* α-Al$_{2}$O$_{3}$, tantalum at the aluminum position, direction-averaged, q = +2, n$_{def}$ = 1e20 cm⁻³, carrier-phonon scattering not included: r2SCAN + T-matrix and Boltzmann transport (remark: this method missed its lab check on dopants that give free carriers; the defect's scattering is probably a little low; may not be converged in the phonon mesh) lattice thermal conductivity κ$_{L}$ at 300 K for a boundary mean free path of 20 nm 10.5 W m⁻¹ K⁻¹, lattice thermal conductivity κ$_{L}$ at 300 K for a boundary mean free path of 100 nm 15.5 W m⁻¹ K⁻¹, lattice thermal conductivity κ$_{L}$ at 300 K for a boundary mean free path of 1000 nm 21.1 W m⁻¹ K⁻¹
* 4H-SiC, phosphorus interstitial, 4H host, orientation-averaged, defect in the +1 charge state, scattering by free electrons and holes omitted: PBEsol (partly with r2SCAN force constants) + T-matrix and Boltzmann transport (remark: the same calculation in r2SCAN missed its lab check on dopants that give free carriers; the defect's scattering is probably a little low; rough, as it's largely extrapolated to long waves; from a small supercell, whose images affect the defect strongly) κ$_{lat}$(300 K) at a defect concentration of 1×10²¹ cm⁻³ 56.1 W m⁻¹ K⁻¹
* zinc-blende AlP (space group F-43m), Sb on Al's site, charge +2, no free-carrier scattering, 1e20 defects/cm³: HSE06 (partly with r2SCAN force constants) + T-matrix and Boltzmann transport (remark: the same calculation in r2SCAN missed its lab check on dopants that give free carriers; the defect's scattering is probably a little low) lattice thermal conductivity κ$_{L}$ at 300 K for a boundary mean free path of 20 nm 10.4 W m⁻¹ K⁻¹, lattice thermal conductivity κ$_{L}$ at 300 K for a boundary mean free path of 100 nm 19.6 W m⁻¹ K⁻¹, lattice thermal conductivity κ$_{L}$ at 300 K for a boundary mean free path of 1000 nm 29.8 W m⁻¹ K⁻¹
* ZnInGaO$_{4}$ (zinc indium gallium oxide) (space group R3m, #160), oxygen vacancies, ordered structure, O site coordinated by 3 Ga and 1 Zn, +2 charge state, electron-phonon scattering neglected, defect concentration 1×10²⁰ cm⁻³, directionally averaged: HSE06 (partly with r2SCAN force constants) + T-matrix and Boltzmann transport (remark: the same calculation in r2SCAN missed its lab check on dopants that give free carriers; the defect's scattering is probably a little low; the change in the bonds probably reaches beyond the atoms calculated; the real, disordered material conducts heat much less well; a lower structure may have been missed; this charge state may not be the stable one) lattice thermal conductivity κ$_{L}$ at 300 K for a boundary mean free path of 20 nm 4.91 W m⁻¹ K⁻¹, lattice thermal conductivity κ$_{L}$ at 300 K for a boundary mean free path of 100 nm 8.38 W m⁻¹ K⁻¹, lattice thermal conductivity κ$_{L}$ at 300 K for a boundary mean free path of 1000 nm 14.1 W m⁻¹ K⁻¹
* wurtzite AlN (space group P63mc), Mn on Al's site, charge -1, 5 unpaired electrons, no free-carrier scattering, 1e20 defects/cm³, averaged over directions: HSE06 (partly with r2SCAN force constants) + T-matrix and Boltzmann transport (remark: the same calculation in r2SCAN missed its lab check on dopants that give free carriers; the defect's scattering is probably a little low; leaves out scattering by the defect's spin or reorientation) LTC at 300 K with the defect modelled solely by changes in interatomic force constants 225 W m⁻¹ K⁻¹
* BN (space group F-43m), interstitial As, charge +3, no free-carrier scattering, 1e20 defects/cm³: PBEsol (partly with r2SCAN force constants) + T-matrix and Boltzmann transport (remark: the same calculation in r2SCAN missed its lab check on dopants that give free carriers; the defect's scattering is probably a little low) phonon thermal conductivity at 300 K including only the defect's force-constant perturbation and not its mass 306 W m⁻¹ K⁻¹
* wurtzite BeO (space group P63mc), Zn on Be's site, neutral, 1e20 defects/cm³, averaged over directions: HSE06 (partly with r2SCAN force constants) + T-matrix and Boltzmann transport (remark: the same calculation in r2SCAN missed its lab check) lattice thermal conductivity at 300 K with defect scattering from the mass difference only 200 W m⁻¹ K⁻¹, LTC at 300 K with the defect modelled solely by changes in interatomic force constants 243 W m⁻¹ K⁻¹
* C (space group Fd$\bar{3}$m, #227), substitutional boron, q = -1, no scattering by free electrons or holes: PBEsol (partly with r2SCAN force constants) + T-matrix and Boltzmann transport (remark: the same calculation in r2SCAN missed its lab check on dopants that give free carriers) lattice thermal conductivity (LTC) with 1 × 10^17 defects/cm^3 at T = 300 K 2310 W m⁻¹ K⁻¹, κ$_{L}$ at 300 K with 1 × 10¹⁸ defects/cm³ 2310 W m⁻¹ K⁻¹, 300 K lattice thermal conductivity at a defect density of 1E19 cm-3 2280 W m⁻¹ K⁻¹, lattice thermal conductivity at 300 K for a defect concentration of 1 × 10²⁰ cm⁻³ 2030 W m⁻¹ K⁻¹, κ$_{lat}$(300 K) at a defect concentration of 1×10²¹ cm⁻³ 1280 W m⁻¹ K⁻¹
* wurtzite GaN (space group P63mc), In on Ga's site, neutral, 1e20 defects/cm³, averaged over directions: PBEsol (partly with r2SCAN force constants) + T-matrix and Boltzmann transport (remark: the same calculation in r2SCAN missed its lab check) lattice thermal conductivity κ$_{L}$ at 300 K for a boundary mean free path of 20 nm 17.6 W m⁻¹ K⁻¹, lattice thermal conductivity κ$_{L}$ at 300 K for a boundary mean free path of 100 nm 41.6 W m⁻¹ K⁻¹, lattice thermal conductivity κ$_{L}$ at 300 K for a boundary mean free path of 1000 nm 82.8 W m⁻¹ K⁻¹